compound & symmetry & theory & formation energy [eV per atom] \\
\hline
In3Se4 & #12 & r²SCAN+rVV10 & -0.64 \\